Crystal, System, Functional, Maximum retarding force on the recoiling H3O fragment [eV/Å], Δz of H3O at F_max [Å], "θ of ejected H3O (from the normal, on clearing the surface) [degrees]", in-plane translational energy of H3O on leaving the surface [eV], Kinetic energy of the H3O group about its centre of mass as it comes free [eV], Kinetic energy Ek of the slab as the H3O comes free of the surface [eV]
"α-quartz SiO2(0001) with 9.7 geminal silanols per nm², then modified (added HCl: 4.2 per nm²)", "recoil ejection of H3O from the surface, kick along the outward normal to the group H3O as a whole, which has no covalent bonds to the surface and whose O is outermost, 1.44 nm² cell at 0 K, one trajectory after a recoil of 7.099 eV", r²SCAN molecular dynamics, 1.39, 1.33, 1, 0.00, 0.02, 0.09